r2SCAN predicts that the (01-15) surface of Sr3V2O8 (R-3m) (ending in O over 2 O) has an energy of occupied surface states above the valence band maximum of 0.26 eV and a half the trace of the surface stress tensor (tensile positive) of 0.9 N/m. r2SCAN gives WO3 (10-11) (R-3c) (outermost layer half a plane of O, subsurface O and W) an energy of occupied surface states above the valence band maximum of 0.19 eV and a half the trace of the surface stress tensor (tensile positive) of -1.2 N/m. r2SCAN predicts that CdBeS2 (010) (Pmc21) (outermost layer S, subsurface Be) has an energy of occupied surface states above the valence band maximum of 0.46 eV and a half the trace of the surface stress tensor (tensile positive) of 0.0 N/m. r2SCAN predicts that Sr3ZnO4 (221) (Cmmm) (outermost layer O, subsurface 2 Sr and, on the other side, outermost layer O, subsurface SrZn) has an energy of occupied surface states above the valence band maximum of 0.29 eV and a mean direction-averaged surface stress (tensile positive) of -0.6 N/m. r2SCAN gives PrY3S6 (30-1) (P21/m) (outermost layer S, subsurface 2 S) (remark: 4f levels left out) an energy of occupied surface states above the valence band maximum of 0.50 eV, a depth of empty surface states below the conduction band minimum of 0.19 eV and a half the trace of the surface stress tensor (tensile positive) of 1.1 N/m. r2SCAN gives Nb2P4O15 (001) (P21) (outermost layer O, subsurface O, O, O and Nb) an energy of occupied surface states above the valence band maximum of 1.06 eV, a depth of empty surface states below the conduction band minimum of 0.23 eV and a half the trace of the surface stress tensor (tensile positive) of 0.5 N/m. r²SCAN+U gives the (100) surface of Fe2Mo3O12 (Pbcn) (ending in O over O and MoO) an energy of occupied surface states above the valence band maximum of 0.32 eV and a half the trace of the surface stress tensor (tensile positive) of 0.6 N/m. r2SCAN predicts that the (010) surface of brannerite-type CuV2O6 (C2/m) (ending in half a plane of CuV2O6 over CuV2O6) has an energy of occupied surface states above the valence band maximum of 0.29 eV, a depth of empty surface states below the conduction band minimum of 0.23 eV and a half the trace of the surface stress tensor (tensile positive) of 1.4 N/m. r2SCAN predicts that beta-SrCN2 (01-12) (outermost layer N, subsurface SrC) has an energy of occupied surface states above the valence band maximum of 0.20 eV and a half the trace of the surface stress tensor (tensile positive) of -0.3 N/m. r²SCAN+rVV10 gives the (001) surface of BaP4Te2 (Pnma) (ending in P over P and BaTe) an energy of occupied surface states above the valence band maximum of 0.30 eV and a half the trace of the surface stress tensor (tensile positive) of 0.2 N/m. r2SCAN predicts that the (10-3) surface of YTa3N6 (P21/m) (ending in N over N and N) has an energy of occupied surface states above the valence band maximum of 0.12 eV and a half the trace of the surface stress tensor (tensile positive) of 3.1 N/m. r2SCAN predicts that BaTa2O6 (001) (Pmma) (outermost layer half a plane of O, subsurface O) has an energy of occupied surface states above the valence band maximum of 0.13 eV and a half the trace of the surface stress tensor (tensile positive) of 2.7 N/m.